Simulation summary

crystal	case	theory	remark	result
gas-phase dissociation GaEtCl2 → GaEtCl + Cl	-	r2SCAN-D4//ωB97X-D3(BJ)	not checked against measurements	bond dissociation energy at 0 K 4.32 eV
amorphous In-Ga-Zn oxide (In:Ga:Zn = 1:1:2)	In atom (bonded to 6 O; 3.97 Å from the defect) at an O vacancy (charge +2; the missing O was bonded to 2 Ga and 1 Zn; nearest metals Ga at 2.1 Å, Zn at 2.4 Å, Zn at 3.1 Å, Ga at 3.2 Å and Zn at 3.5 Å)	LAK on r2SCAN geometries	such values missed their lab check, which had only other elements; a learned potential made the glass	quadrupole coupling C_Q of ¹¹⁵In -308 MHz
substitutional B at the Zr site 4.3 Å below the Si-terminated ZrSi2(021) surface	axes c < a < b, B relaxes off the site	RPBE on rescaled rev-vdW-DF2 geometries	the same calculation in rev-vdW-DF2 missed its lab check on pure metals; metastable, as a structure with a displaced host atom lies lower	substitution energy (B taken from gaseous BH3 minus 3/2 H2, Zr returned to solid Zr) 4.16 eV
isolated system of one neutral helium atom and one neutral barium atom	lowest electronic state found, spin-unrestricted	scalar-relativistic ωB97M-V	unlike r2SCAN's	net number of unpaired spins (0.9 Å apart) 0.00; net number of unpaired spins (1 Å apart) 0.00; net number of unpaired spins (1.1 Å apart) 0.00
the aqueous oxidation of the Si-H bond of Si(OSiH3)3-H (a cluster model of silicon's native oxide) by ClO⁻	3 further explicit waters, etchant at 1 mol/L, multistep oxidation	LC-ωPBE-D3(BJ)/SMD//B3LYP-D4	this method missed its lab check	Gibbs energy barrier at 25 °C (largest rise from the reactants or any minimum reached first) 93.7 kJ/mol; log10 of the Eyring rate per bond in s⁻¹ (25 °C, 1 mol/L of etchant) -3.6
gaseous TaCl5(CO)	name: carbonylpentachlorotantalum	ωB97M-V without VV10//ωB97X-D3(BJ)	not checked against measurements	mean static electronic polarizability 19.5 Å³
amorphous InGaZnO4 of low density (5.24 g/cm³)	In atom (neighbours O at 2.02, 2.11, 2.11 and 2.19 Å; nearest metal Ga at 3.12 Å; 1.82 Å from the defect) at an O vacancy holding one H (charge 0; as H on metal; the missing O was bonded to 2 In and 1 Zn; nearest metals In at 1.8 Å, In at 1.9 Å, Zn at 2.2 Å, Zn at 2.5 Å and In at 3.5 Å)	r²SCAN	a learned potential made the glass; this form is never the stable one in HSE06	net s spin on the atom (in its PAW sphere) 0.020 electrons; net p spin on the atom (in its PAW sphere) 0.034 electrons; net d spin on the atom (in its PAW sphere) 0.011 electrons
the gas-phase addition MoO2I2 + H2O → MoO(OH)2I2	-	PBE0-D3(BJ)//ωB97X-D3(BJ)	not checked against measurements	activation enthalpy at 298 K (from separated reactants, singlet path) 66.5 kJ/mol
clean Cu2O(111)	ordered monolayer of the sulfonic acid C4H10O3S (R-SO3H → RSO3* + H*, R = butyl, H* on a surface anion), 3.23 molecules per nm², 1 per cell	rev-vdW-DF2	not checked against measurements; a non-stoichiometric surface may be more stable; includes a rearrangement of the surface	reaction energy per molecule (from the uncoated surface and the gas, negative if favourable) -2.33 eV; reaction energy per area (from the uncoated surface and the gas, negative if favourable) -7.5 eV/nm²
an extra Ge atom in amorphous Al2O3	charge +2, Fermi level at mid-gap, mean over cells' lowest sites	PBEsol on r2SCAN geometries	not checked against measurements; a learned potential made the glass; this method may prefer other sites	solution energy (against bulk Ge) 0.93 eV; solution energy (against a free Ge atom) -3.22 eV
gas-phase dissociation AsH2(SMe) → AsH2 + SMe	-	ωB97M-V//ωB97X-D3(BJ)	not checked against measurements	bond dissociation energy at 0 K 2.43 eV
gas-phase dissociative ionization e⁻ + Zr(OMe)4(NH3) → Zr(OMe)4 + NH3⁺ + 2 e⁻	-	r2SCAN-D4//ωB97X-D3(BJ)	not checked against measurements	thermochemical threshold energy at 0 K 10.47 eV